Calculated properties

MS-PBEl gives orthorhombic magnesium silicon nitride [Pna2$_1$] ((100) biaxial strain, ε$_∥$ = +2.25%, ε$_⊥$ = 0) an energy relative to the unstrained cell of 13.09 meV/atom and a mean in-plane stress, positive in tension of 8.843 GPa.

r2SCAN gives AcAlLi$_2$STe$_3$ [Cm] a density of 5.047 g/cm³, a mean distance to the nearest neighbour of 2.544 Å, a lattice constant a of 8.508 Å, a lattice constant b of 10.49 Å, a lattice constant c of 6.463 Å and a β of the conventional cell of 128.8 °.

PBEsol predicts that As$_2$LaSb$_2$Sr [Amm2] has a formation energy of -0.89 eV per atom.

PBEsol gives Co2GaGe [Fm-3m] (+3% biaxial strain in the (001) plane) a volume of 12.0 Å³ per atom.

LDA predicts that Ir$_4$P$_4$S$_3$Te [R3] has an electron effective mass of 0.54 electron masses.

PBEsol predicts that CoGa$_2$ [P4/mmm] (under biaxial strain of +2% in the (110) plane) has a calculated band gap of 0.00 eV.

HSE06 predicts that In2Te [R-3m] (at 8 GPa) has a calculated band gap of 0.00 eV.

LDA gives CCoMgNi$_2$ [P4/mmm] a formation energy of -0.20 eV per atom.